First-principles data

According to GGA-PBE, rock salt InN (remark: doubtful) has an average DOS within approximately ±0.2 eV of the Fermi level of 0.008 states/eV per atom.
According to GGA-PBEsol, a (110)-oriented NaScHgCd surface (P4mm) (4.9 Å film) has an average DOS within approximately ±0.2 eV of the Fermi level of 0.979 states/eV per atom.
At the GGA-PBEsol level, a (100)-oriented CuZnAl4 surface (I422) (6.2 Å film) shows an average DOS within approximately ±0.2 eV of the Fermi level of 0.266 states/eV per atom.
At the optB86b-vdW level, a sheet of 1T-TiSe2 (P-3m1) (2 layers) shows an average DOS within approximately ±0.2 eV of the Fermi level of 0.285 states/eV per atom.
At the DFT-LDA level, a (11-20)-oriented MgBi surface (P-6m2) (5.5 Å film) shows an average DOS within approximately ±0.2 eV of the Fermi level of 0.462 states/eV per atom.
According to PW91, a (010)-oriented IrNiSi2 surface (Pmc21) (17.9 Å film) (remark: doubtful: the k-mesh, or the interpolation on it, may be too coarse) has an average DOS within approximately ±0.2 eV of the Fermi level of 0.326 states/eV per atom.
According to GGA-PBEsol, the (10-10) surface of LaPtIn (P-62m) (6.6 Å film) has an average DOS within approximately ±0.2 eV of the Fermi level of 0.818 states/eV per atom.
According to vdW-DF-C09, a (100)-oriented NiCu surface (C2/m) (8.1 Å film) has an average DOS within approximately ±0.2 eV of the Fermi level of 1.168 states/eV per atom, a spin polarization near the Fermi level of -56.15 % and a largest on-site spin moment of 0.335 μB.
At the GGA-PBEsol level, a (010)-oriented TaNbB2 surface (Amm2) (4.9 Å film) shows an average DOS within approximately ±0.2 eV of the Fermi level of 0.731 states/eV per atom.
At the GGA-PBE level, a (110)-oriented fluorite-type CoSi2 surface (7.5 Å film) shows an average DOS within approximately ±0.2 eV of the Fermi level of 0.638 states/eV per atom.
At the rev-vdW-DF2+U level, the (111) surface of GdPt3 (Pm-3m) (11.8 Å film) shows an average DOS within approximately ±0.2 eV of the Fermi level of 0.884 states/eV per atom, a spin polarization near the Fermi level of 4.35 % and a largest on-site spin moment of 6.901 μB.
According to BLYP, a (010)-oriented ZrMo2N3 surface (Cmc21) (22.5 Å film) has an average DOS within approximately ±0.2 eV of the Fermi level of 0.377 states/eV per atom.
At the revPBE+D3(BJ) level, a 2D slab of vulcanite (CuTe) (4 layers) shows an average DOS within approximately ±0.2 eV of the Fermi level of 0.383 states/eV per atom.
At the r²SCAN level, the (001) surface of C54 TiSi2 (Fddd) (6.4 Å film) shows an average DOS within approximately ±0.2 eV of the Fermi level of 0.793 states/eV per atom.
At the GGA-PBEsol level, a (11-20)-oriented BaZrPI surface (R3m) (8.1 Å film) shows an average DOS within approximately ±0.2 eV of the Fermi level of 0.675 states/eV per atom.
At the RPBE level, a (001)-oriented anti-rutile Ti2N surface (6.1 Å film) shows an average DOS within approximately ±0.2 eV of the Fermi level of 0.983 states/eV per atom.
At the GGA-PBEsol level, a (110)-oriented MoCrAl surface (I4mm) (10.8 Å film) (remark: doubtful) shows an average DOS within approximately ±0.2 eV of the Fermi level of 0.862 states/eV per atom.
According to r²SCAN, the (110) surface of TaWO4 (I41md) (4.9 Å film) has an average DOS within approximately ±0.2 eV of the Fermi level of 0.330 states/eV per atom.
At the DFT-LDA level, corundum-type Ti2O3 (R-3c) (remark: doubtful) shows an average DOS within approximately ±0.2 eV of the Fermi level of 0.431 states/eV per atom.
According to GGA-PBE, NbVN2 (P3m1) has an average DOS within approximately ±0.2 eV of the Fermi level of 0.567 states/eV per atom and a Fermi-surface average of vF of 2.615 10⁵ m/s.
According to GGA-PBEsol, a (100)-oriented Hf4AgCu surface (C2/m) (22.7 Å film) has an average DOS within approximately ±0.2 eV of the Fermi level of 0.995 states/eV per atom.
At the GGA-PBEsol level, a (001)-oriented MgHg2 surface (C2/m) (20.3 Å film) shows an average DOS within approximately ±0.2 eV of the Fermi level of 0.390 states/eV per atom.
According to GGA-PBE, TaGeSi (C2) has an average DOS within approximately ±0.2 eV of the Fermi level of 0.389 states/eV per atom.
According to GGA-PBEsol, a (111)-oriented LaB6 surface (Pm-3m) (11.9 Å film) has an average DOS within approximately ±0.2 eV of the Fermi level of 0.123 states/eV per atom.
At the optB86b-vdW level, a (010)-oriented PtGe2 surface (Pnnm) (15.5 Å film) shows an average DOS within approximately ±0.2 eV of the Fermi level of 0.448 states/eV per atom.
According to GGA-PBE, a (001)-oriented NbV2Si6 surface (C222) (6.4 Å film) has an average DOS within approximately ±0.2 eV of the Fermi level of 0.973 states/eV per atom.
According to GGA-PBE, FeNiB2 (Pmc21) (remark: doubtful) has an average DOS within approximately ±0.2 eV of the Fermi level of 0.228 states/eV per atom.
According to GGA-PBE, the (11-20) surface of CaCu2ZrSn2 (R3m) (9.0 Å film) has an average DOS within approximately ±0.2 eV of the Fermi level of 0.558 states/eV per atom.
According to optB86b-vdW, IrNi2Cu (Pmmm) has an average DOS within approximately ±0.2 eV of the Fermi level of 1.476 states/eV per atom, a Fermi-surface average of vF of 1.955 10⁵ m/s, a spin polarization near the Fermi level of -2.85 % and a largest on-site spin moment of 0.095 μB.
According to r²SCAN, a thin film exposing the (110) face of MoNiSi (about 10 Å thick (on the ordered crystal's own axes)) has an average DOS within approximately ±0.2 eV of the Fermi level of 0.755 states/eV per atom, a spin polarization near the Fermi level of 67.05 % and a largest on-site spin moment of 1.030 μB.
According to DFT-LDA, the (100) surface of Li2FeNiO4 (I-4m2) (5.9 Å film) has an average DOS within approximately ±0.2 eV of the Fermi level of 0.537 states/eV per atom, a spin polarization near the Fermi level of -52.53 % and a largest on-site spin moment of 2.666 μB.
At the SCAN level, a (11-20)-oriented LiGaGe surface (P63mc) (8.4 Å film) (remark: doubtful) shows an average DOS within approximately ±0.2 eV of the Fermi level of 0.095 states/eV per atom.